DFT results

optB88-vdW//r2SCAN+rVV10 run on W(110) (clean surface), reaction [C2H5O]* + HfCl4 → Cl* + [C2H5O]HfCl3 at a full inhibitor layer of (3-aminopropyl)triethoxysilane (bound by APTES → SiC7H18NO2* + C2H5O*; 1.3 per nm²), surface cell area 1.48 nm² (remark: not checked against measurements; the reference layer relaxed to a lower form) finished: apparent activation energy relative to the separated reactants = 0.34 eV, reaction barrier from the adsorbed state = 0.98 eV, reaction energy from the separated reactants to the separated products = -0.30 eV
optB88-vdW//r2SCAN+rVV10 run on Si(110), with one H on each top Si atom, reaction Si-H* + Hf(NEtMe)4 → Si-NEtMe* + HfH(NEtMe)3 (Hf(NEtMe)4 = tetrakis(ethylmethylamido)hafnium), 1.25 nm² cell (remark: r2SCAN+rVV10 missed its lab check on barriers; from a constrained structure, not a true saddle) finished: apparent activation energy relative to the separated reactants = 0.47 eV
HSE06-D3(BJ)//r2SCAN+rVV10 run on a-MoO3 with 4.1 OH/nm² (Mo native oxide model), reaction Ru(tmm)(CO)3 → Ru(tmm)(CO)2* + CO (Ru(tmm)(CO)3 = tricarbonyl(trimethylenemethane)ruthenium) at a full inhibitor layer of butanethiol (bound by BuSH + OH* → C4H9S* + H2O; 4.1 per nm²), less one molecule per cell,, surface cell area 1.46 nm² (remark: not checked against measurements; from a constrained structure, not a true saddle; one patch of a glass that a learned potential made) finished: apparent activation energy relative to the separated reactants = 1.56 eV, reaction barrier from the adsorbed state = 2.27 eV, ΔE‡ shift of the TS level by the inhibitor (inhibited − uninhibited, best site on each) = 0.52 eV
HSE06-D3(BJ)//r2SCAN+rVV10 run on non-crystalline HfO2 with an areal fluorine density of 6.7 atoms nm⁻², reaction Ru(EtCp)2 → Ru(EtCp)* + EtCp* (Ru(EtCp)2 = bis(ethylcyclopentadienyl)ruthenium) at a full inhibitor layer of aniline (bound by aniline → aniline*; 3.3 per nm²), surface cell area 1.19 nm² (remark: not checked against measurements; from a constrained structure, not a true saddle; one patch of a glass that a learned potential made; the slab has a lower form) finished: apparent activation energy relative to the separated reactants = 4.06 eV, reaction barrier from the adsorbed state = 4.95 eV
rev-vdW-DF2//r2SCAN+rVV10 run on Ru(0001) (clean surface), reaction [C2H3O2]* + HfCp2Me2 → Me* + [C2H3O2]Hf(C5H5)2Me* (HfCp2Me2 = bis(cyclopentadienyl)dimethylhafnium) at a full inhibitor layer of acetic acid (bound by AcOH → C2H3O2* + ½ H2; 7.6 per nm²), surface cell area 1.57 nm² (remark: not checked against measurements; from a constrained structure, not a true saddle) finished: apparent activation energy relative to the separated reactants = 4.56 eV, reaction barrier from the adsorbed state = 4.97 eV
optB88-vdW//r2SCAN+rVV10 run on disordered RuO2 on Ru(0001) with an OH density of 3.8 nm⁻² (ruthenium native-oxide model), reaction O-H* + MoO2Br2 → O-MoOBr2(OH)*, surface cell area 1.57 nm² (remark: r2SCAN+rVV10 missed its lab check on barriers; a structure isn't fully relaxed; its electronic state is in doubt; one patch of a glass that a learned potential made; other bonds change too) finished: apparent activation energy relative to the separated reactants = -0.92 eV
optB88-vdW//r2SCAN+rVV10 run on Cu(111) (clean surface), reaction RuO4 → RuO3* + O* at a full inhibitor layer of 1-octanethiol (bound by OctSH → C8H17S* + ½ H2; 6.1 per nm²), less one molecule per cell,, surface cell area 1.48 nm² (remark: not checked against measurements; an unconfirmed saddle; its electronic state is in doubt) finished: apparent activation energy relative to the separated reactants = -1.93 eV, reaction barrier from the adsorbed state = 0.72 eV, ΔE‡ shift of the TS level by the inhibitor (inhibited − uninhibited, best site on each) = -0.03 eV
optB88-vdW//r2SCAN+rVV10 run on bare TiN(100), reaction [C6H13S]* + Mo(CO)6 → [C6H13S]Mo(CO)5* + CO at a full inhibitor layer of hexanethiol (bound by HexSH → C6H13S* + ½ H2; 5.6 per nm²), less one molecule per cell,, 1.78 nm² cell (remark: not checked against measurements; a higher saddle may lie on the way; from a constrained structure, not a true saddle) finished: apparent activation energy relative to the separated reactants = 2.35 eV, reaction barrier from the adsorbed state = 3.06 eV
r2SCAN+rVV10 run on bare Mo(110), reaction AlCl3 → AlCl2* + Cl* at a full inhibitor layer of butanethiol (bound by BuSH → C4H9S* + ½ H2; 5.9 per nm²), less one molecule per cell,, 1.54 nm² cell (remark: not checked against measurements; the top may be a constrained point on the way into the layer) finished: apparent activation energy relative to the separated reactants = 0.15 eV, ΔE‡ shift of the TS level by the inhibitor (inhibited − uninhibited, best site on each) = 2.85 eV
rev-vdW-DF2//r2SCAN+rVV10 run on a-Al2O3 with a surface OH coverage of 7.2 per nm², reaction MoCl5 → MoCl4* + Cl* at a full inhibitor layer of phenylphosphonic acid (bound by PhPO3H2 + OH* → PC6H6O3* + H2O; 3.6 per nm²), surface cell area 1.11 nm² (remark: not checked against measurements; a higher saddle may lie on the way; an unconfirmed saddle; one patch of a glass that a learned potential made; the slab has a lower form) finished: apparent activation energy relative to the separated reactants = 2.21 eV, reaction barrier from the adsorbed state = 3.04 eV, ΔE‡ shift of the TS level by the inhibitor (inhibited − uninhibited, best site on each) = 3.62 eV
r2SCAN+rVV10 run on Co(0001) (clean surface), reaction MoCl5 → MoCl4* + Cl* at a full inhibitor layer of ethanol (bound by EtOH → C2H5O* + ½ H2; 5.4 per nm²), surface cell area 1.47 nm² (remark: not checked against measurements; from a constrained structure, not a true saddle; the top may be a constrained point on the way into the layer) finished: apparent activation energy relative to the separated reactants = -1.60 eV
optB88-vdW//r2SCAN+rVV10 run on methylated amorphous SiO2 with 2.8 Si-CH3/nm² and 1.4 OH/nm² (model of SiOCH), reaction OH* + Si(OH)(OtBu)3 → C12H27O4Si* + H2O (Si(OH)(OtBu)3 = tris(tert-butoxy)(hydroxy)silane) at a full inhibitor layer of (dimethylamino)trimethylsilane (bound by SiMe3(NMe2) + H* → SiC3H9* + C2H7N; 0.7 per nm²), surface cell area 1.45 nm² (remark: not checked against measurements; one patch of a glass that a learned potential made; the slab may have a lower form) finished: apparent activation energy relative to the separated reactants = 0.57 eV, reaction barrier from the adsorbed state = 1.85 eV, ΔE‡ shift of the TS level by the inhibitor (inhibited − uninhibited, best site on each) = 0.43 eV, ΔE, separated reactants → adsorbed products = 0.16 eV, reaction energy from the separated reactants to the separated products = -0.04 eV
rev-vdW-DF2//r2SCAN+rVV10 run on adsorbate-free (111) surface of CoSi2 whose outermost trilayer is Si-Co-Si, reaction [C6H5N]H* + Hf(NMe2)4 → [C6H5N]Hf(NMe2)3* + HNMe2 (Hf(NMe2)4 = tetrakis(dimethylamido)hafnium) at a full inhibitor layer of aniline (bound by aniline → C6H6N* + H*; 3.6 per nm²), less one molecule per cell,, surface cell area 1.10 nm² (remark: not checked against measurements; an unconfirmed saddle; the true top may be higher) finished: apparent activation energy relative to the separated reactants = -0.13 eV, reaction barrier from the adsorbed state = 0.69 eV
optB88-vdW//r2SCAN+rVV10 run on amorphous WO3 with 4.1 OH per nm² (a model of tungsten's native oxide), reaction O-[C6H11]* + HfCl4 → O-HfCl3* + [C6H11]Cl at a full inhibitor layer of 3-hexyne (bound by hexyne + H* → C6H11*; 2.7 per nm²), less one molecule per cell,, 1.46 nm² cell (remark: not checked against measurements; from a constrained structure, not a true saddle; its electronic state is in doubt; one patch of a glass that a learned potential made; other bonds change too) finished: apparent activation energy relative to the separated reactants = 1.67 eV, reaction barrier from the adsorbed state = 2.75 eV
rev-vdW-DF2//r2SCAN+rVV10 run on wurtzite CoO(0001) with 5.7 bridging OH per nm² (a model of cobalt's native oxide), reaction MoO2Cl2 → MoO2Cl* + Cl* at a full inhibitor layer of acetylacetone (enol) (bound by Hacac + OH* → C5H7O2* + H2O; 2.8 per nm²), 1.40 nm² cell (remark: not checked against measurements; a lower path may exist; from a constrained structure, not a true saddle; its electronic state is in doubt; the top may be a constrained point on the way into the layer; this method nearly closes the oxide's gap) finished: apparent activation energy relative to the separated reactants = -0.60 eV, ΔE‡ shift of the TS level by the inhibitor (inhibited − uninhibited, best site on each) = 1.48 eV
HSE06-D3(BJ)//r2SCAN+rVV10 run on hydroxylated wurtzite ZnO(0001), with 5.6 bridging OH per nm², reaction Hf(NMe2)4 → Hf(NMe2)3* + NMe2* (Hf(NMe2)4 = tetrakis(dimethylamido)hafnium) at a full inhibitor layer of (dimethylamino)trimethylsilane (bound by SiMe3(NMe2) + H* → SiC3H9* + C2H7N; 2.8 per nm²), 1.44 nm² cell (remark: not checked against measurements; an unconfirmed saddle; the polar slab has an unscreened field) finished: apparent activation energy relative to the separated reactants = 1.84 eV, reaction barrier from the adsorbed state = 2.46 eV, ΔE‡ shift of the TS level by the inhibitor (inhibited − uninhibited, best site on each) = 4.91 eV
optB88-vdW//r2SCAN+rVV10 run on a-InGaZnO4 with a surface OH coverage of 6.9 per nm², reaction Ru(tmm)(CO)3 → Ru(tmm)(CO)2* + CO (Ru(tmm)(CO)3 = tricarbonyl(trimethylenemethane)ruthenium) at a full inhibitor layer of aniline (bound by aniline + OH* → C6H6N* + H2O; 4.3 per nm²), less one molecule per cell,, surface cell area 1.16 nm² (remark: not checked against measurements; a higher saddle may lie on the way; one patch of a glass that a learned potential made; the slab has a lower form) finished: apparent activation energy relative to the separated reactants = 2.08 eV, reaction barrier from the adsorbed state = 2.98 eV, ΔE‡ shift of the TS level by the inhibitor (inhibited − uninhibited, best site on each) = 1.52 eV
rev-vdW-DF2//r2SCAN+rVV10 run on bare Ir(111), reaction Hf(NMe2)4 → C8H23HfN4* + H* (by C-H scission; Hf(NMe2)4 = tetrakis(dimethylamido)hafnium) at a full inhibitor layer of (dimethylamino)trimethylsilane (bound by SiMe3(NMe2) → SiC5H14N* + ½ H2; 1.9 per nm²), 1.59 nm² cell (remark: not checked against measurements) finished: apparent activation energy relative to the separated reactants = 0.55 eV, reaction barrier from the adsorbed state = 1.27 eV, ΔE‡ shift of the TS level by the inhibitor (inhibited − uninhibited, best site on each) = 3.13 eV, ΔE, separated reactants → adsorbed products = 0.10 eV
optB88-vdW//r2SCAN+rVV10 run on amorphous Si3N4 with surface densities of 4.3 NH2 and 4.3 NH per nm², reaction [C8H18O3P]* + Ru(tmm)(CO)3 → [C8H18O3P]Ru(tmm)(CO)2* + CO (Ru(tmm)(CO)3 = tricarbonyl(trimethylenemethane)ruthenium) at a full inhibitor layer of octylphosphonic acid (bound by OctPO3H2 + NH2* → PC8H18O3* + NH3; 4.3 per nm²), less one molecule per cell,, surface cell area 1.16 nm² (remark: not checked against measurements; a lower path may exist; a structure isn't fully relaxed; energies may be too low, as the slab itself rearranged; from a constrained structure, not a true saddle; its edge-sharing tetrahedra may be unusually reactive; one patch of a glass that a learned potential made; the reference layer relaxed to a lower form; the slab has a lower form) finished: apparent activation energy relative to the separated reactants = 4.31 eV, reaction barrier from the adsorbed state = 5.25 eV
optB88-vdW//r2SCAN+rVV10 run on bare Pt(111), reaction MoO2Cl2 → MoO2Cl* + Cl* at a full inhibitor layer of acetic acid (bound by AcOH → C2H3O2* + ½ H2; 7.2 per nm²), less one molecule per cell,, 1.67 nm² cell (remark: not checked against measurements; an inhibitor lifts off the surface, over an unknown barrier; includes a rearrangement of the surface; the inhibitors move aside, over an unknown barrier; the top may be a constrained point on the way into the layer) finished: apparent activation energy relative to the separated reactants = -0.56 eV, ΔE‡ shift of the TS level by the inhibitor (inhibited − uninhibited, best site on each) = 0.55 eV
r2SCAN+rVV10 run on Rh(111) (clean surface), reaction [C4H9S]* + MoCl5 → Cl* + [C4H9S]MoCl4 at a full inhibitor layer of butanethiol (bound by BuSH → C4H9S* + ½ H2; 7.0 per nm²), less one molecule per cell,, surface cell area 0.99 nm² (remark: not checked against measurements; a higher saddle may lie on the way; a lower path may exist; from a constrained structure, not a true saddle; r2SCAN+rVV10's magnetism here may be an artefact; the reference layer relaxed to a lower form; the true top may be higher) finished: apparent activation energy relative to the separated reactants = 2.04 eV